r2SCAN gives tetragonal PbTiO3 (P4mm) a calculated widest gap near the Fermi level of 2.037 eV and a calculated gap between filled and empty levels of 2.037 eV.
HSE06@PBE predicts that Al2B4PN5 (C222, orthorhombic) has a calculated widest gap near the Fermi level of 3.143 eV and a calculated gap between filled and empty levels of 3.143 eV.
PBE predicts that Mg2SnZn3S3Se3 (P31m, trigonal) has a calculated widest gap near the Fermi level of 0.872 eV and a calculated gap between filled and empty levels of 0.872 eV.
LDA gives antimony incorporated on the selenium sublattice (Sb_Se) in W4S7Se (P3m1, trigonal) (1/4 substitution) (remark: doubtful: the moment doesn't fit the electron count, so bands are partly filled on this k-mesh) a calculated widest gap near the Fermi level of 0.671 eV and a calculated gap between filled and empty levels of 0.000 eV.